Calculated properties

3C-SiC (F-43m), Mn at an interstitial site (Mn(i)), +2 charge state with 5 unpaired e⁻, excluding scattering by free carriers
functional: PBEsol (partly with r²SCAN force constants) + T-matrix and Boltzmann transport
remark: the same calculation in r2SCAN missed its lab check on dopants that give free carriers; the defect's scattering is probably a little low; leaves out scattering by the defect's spin or reorientation; may not be converged in the phonon mesh
defect concentration nd that lowers κL by 10% at 300 K: 4.2e+18 per cm³
defect concentration nd that lowers κL by 50% at 300 K: 6.6e+19 per cm³